## 4H-SiC (P63mc) with O on 6.25% of the Si sites (3.0×10²¹ cm⁻³), periodic array of neutral dopants, site beside 4 C (quasi-cubic), at the undoped r2SCAN lattice, site symmetry m, no spin-orbit coupling
r²SCAN results
remark: not checked against measurements; the structure may be peculiar to so small a cell; another form is close in energy, and other methods may prefer it; the valence band edge is ill-defined
computed VBM-referenced mean energy of the in-gap impurity band (IB): 0.19 eV
computed onset of the in-gap impurity band (VBM set to zero): -0.06 eV
computed upper edge of the dopant-induced band in the gap with respect to the valence-band maximum: 0.52 eV
filling fraction of the dopant-induced band in the gap: 100 %
degree of localisation on O of the impurity band in the gap: 34 %
total projected weight of the in-gap impurity states on O's neighbors: 25 %

## Zn2SnO4 (P4122) with Si at 3.1×10²¹ cm⁻³ on 12.5% of Zn sites, periodic array of neutral dopants, site beside 4 O, at the undoped r2SCAN lattice, site symmetry 1, no spin-orbit coupling
LAK on r²SCAN geometries results
remark: not checked against measurements; the host is distorted throughout the cell; the valence band edge is ill-defined
computed VBM-referenced mean energy of the in-gap impurity band (IB): 2.28 eV
computed onset of the in-gap impurity band (VBM set to zero): 1.32 eV
computed upper edge of the dopant-induced band in the gap with respect to the valence-band maximum: 2.62 eV
filling fraction of the dopant-induced band in the gap: 100 %
degree of localisation on Si of the impurity band in the gap: 2 %
total projected weight of the in-gap impurity states on Si's neighbors: 17 %

## InGaZnO4 (space group R3m) doped with 1.4×10²¹ cm⁻³ Te on 11.1% of the In sites, crystal with Ga and Zn in separate layers, periodic array of neutral dopants, at the undoped r2SCAN lattice, site symmetry m, no spin-orbit coupling
r²SCAN results
remark: not checked against measurements; another form is close in energy, and other methods may prefer it
computed VBM-referenced mean energy of the in-gap impurity band (IB): 0.65 eV
computed onset of the in-gap impurity band (VBM set to zero): 0.37 eV
computed upper edge of the dopant-induced band in the gap with respect to the valence-band maximum: 0.70 eV
filling fraction of the dopant-induced band in the gap: 100 %
degree of localisation on Te of the impurity band in the gap: 24 %
total projected weight of the in-gap impurity states on Te's neighbors: 58 %